When Cd6ZnS7 (I-4m2) (-2% biaxial strain in the (110) plane) is calculated with LDA, the mh* (harmonic average over directions) is 0.265 mₑ, the strain energy per atom is 3.691 meV per atom and the mean in-plane normal stress in the tension-positive convention is -1.200 GPa.